First-principles data

Calculations on an O atom (bonded to 2 In and 2 Zn; 3.28 Å from the defect) at an O vacancy with one H 2.9 Å away (charge -1; as H on metal; the missing O was bonded to 1 In and 2 Ga; the metals nearest to the vacant site are Ga at 1.4 Å, Ga at 1.6 Å, In at 2.2 Å, Ga at 2.8 Å and Ga at 3.5 Å) in amorphous In-Ga-Zn oxide (In:Ga:Zn = 2:3:1) with DFT-r2SCAN (remark: such values missed their lab check; a learned potential made the glass; metals trap two of the electrons, and in HSE06 such forms are almost never as stable as charge +1) yield a quadrupole coupling C_Q of ¹⁷O of 2.61 MHz and a field-gradient asymmetry η of 0.69. With HSE06 on r²SCAN geometries, we obtain for an O atom (bonded to 4 In; 3.27 Å from the defect) at an O vacancy holding one H (charge -1; as H on metal; the missing O was bonded to 4 In; nearest metals In at 1.7 Å, In at 2.3 Å, In at 2.4 Å, In at 2.7 Å and In at 3.2 Å) in amorphous ternary oxide containing indium and gallium in a mole ratio of 3 to 1 (remark: such values missed their lab check; a learned potential made the glass; it may ionize in a larger cell; metals trap two of the electrons, and in HSE06 such forms are almost never as stable as charge +1) a quadrupole coupling C_Q of ¹⁷O of 2.69 MHz.